With DD-PBE0 on HSE06 geometries, we obtain for Cd on Ga's site next to a vacancy of N in wurtzite GaN in P63mc (charge +1, spin 1/2, about Cs symmetry, nucleus: Ga with 3 N at 1.89 Å, 3.24 Å from the atom with the most spin) (remark: this charge is never the stable one) a quadrupole coupling eQVzz/h of ⁶⁹Ga of 90.8 MHz and a net spin on the atom (in its Voronoi cell) of 0.108 electrons.